{"formula": "AgCuCl8", "sg": "C2", "xc": "vdW-DF-cx", "density of states within about 0.4 eV of the Fermi level [states/eV per atom]": 0.427}
{"formula": "NiMnSe2", "sg": "P-3m1", "case": "(10-10) surface, 6.3 Å film", "xc": "r2SCAN", "mean distance to the nearest neighbour [Å]": 2.533, "distance between the film's outermost nuclei [Å]": 5.370, "shortest distance between two atoms [Å]": 2.508}
{"formula": "ScSr2O3Cl", "sg": "P4/nmm", "case": "(100) surface, 4.1 Å film", "xc": "HSE06", "theoretical smallest direct gap [eV]": 4.741}
{"formula": "CaIrNiP2", "sg": "I-4m2", "case": "C substituting for P, 1 in 10", "xc": "PBEsol+DMFT", "largest lasting moment of a d shell in the paramagnet [μB]": 0.073, "largest instantaneous moment of a d shell [μB]": 0.975}
{"formula": "W4Mo3", "sg": "C2/m", "xc": "HSE06", "remark": "doubtful: it includes the strain energy of another functional's geometry", "formation energy [eV/atom]": 0.00}
{"formula": "Sn5Mg", "sg": "P-62m", "case": "(10-10) surface, 19.7 Å film", "xc": "HSE06", "remark": "doubtful: it includes the strain energy of another functional's geometry", "surface energy [J/m2]": 0.33}
{"formula": "Mo2Nb6Hf", "case": "(001)-oriented film, about 9 Å thick (on the ordered crystal's own axes)", "xc": "LDA", "density of states within about 0.2 eV of the Fermi level [states/eV per atom]": 1.030}
{"formula": "CaLaCo4Ge4", "sg": "P4/mmm", "case": "(101) surface, 11.1 Å film", "xc": "HSE06", "remark": "doubtful: it includes the strain energy of another functional's geometry", "surface energy [J/m2]": 1.63}
{"formula": "Al4GaP4As", "sg": "I-4", "case": "neutral gallium vacancy, 40-atom cell", "xc": "r2SCAN", "theoretical widest gap near the Fermi level [eV]": 1.251, "theoretical gap between filled and empty levels [eV]": 0.453}
{"formula": "cobalt(II) pyroarsenate", "sg": "P1", "xc": "HSE06", "remark": "not the ground state", "theoretical widest gap near the Fermi level [eV]": 3.171, "theoretical gap between filled and empty levels [eV]": 3.171, "largest spin moment on one atom [μB]": 2.738}
{"formula": "V2CGe", "sg": "R3m", "xc": "SevenNet-l3i5 (machine-learned potential)", "remark": "without LO-TO splitting", "highest zone-center phonon [cm-1]": 589}
{"formula": "KLiCu2Cl4", "sg": "I222", "case": "(001) surface, 12.0 Å film", "xc": "mBEEF", "remark": "doubtful: the result may owe much to the strain of another method's geometry", "electron affinity [eV]": 2.79}